crystal	symmetry	system	method	remark	principal HFCC A(⁷³Ge), smallest in magnitude [MHz]	germanium-73 hyperfine tensor eigenvalue with the middle absolute value [MHz]	principal ⁷³Ge HFCC of greatest magnitude [MHz]
diamond-cubic Ge	Fd-3m	Sb on Ge's site next to a vacancy of Ge, at the measured lattice, charge -2, spin 1/2, about Cs symmetry, nucleus: Ge with 3 Ge at 2.48 to 2.53 Å, with the most spin, mean of 2 alike	DFT-HSE06	probably depends on the cell's size; the isotropic part lacks core polarization	-146	-147	-166